First-principles data

Li6W (#225)
functional: PET-OMAD-S (machine-learned potential)
volume: 18 Å³/atom